DFT results

With GGA-PBEsol, we obtain for antifluorite K2O a ρ of 2.447 g/cm^3, a mean nearest-neighbour distance of 2.748 angstrom, an a of 6.347 angstrom and an average distance from the K site to its 4 nearest neighbors of 2.748 angstrom. As measured, K2O (Fm-3m) has a density of 2.3 g/cm³ (298 K) and a = 6.44 Å (fluorite, X-ray diffraction).